N-for-C substitution in the near-interface region of SiO2 on polar-oriented 4H-SiC, in 4H-SiC, 3.9 Å from Si-face SiO2/4H-SiC(0001) interface 1, site coordinated by 4 Si / HSE (remark: one site in one model; one charge is only metastable; a charge may be bound only by the small cell; this method missed its lab check) / E(+1/0) − EV in terms of the 4H-SiC valence band edge 3.29 eV / +1/0 ionization level below the CBM of 4H-SiC -0.15 eV / Et − Ev (+1/0), a-SiO2 5.41 eV / depth of the (+1/0) defect level below the conduction band edge of amorphous SiO2 2.06 eV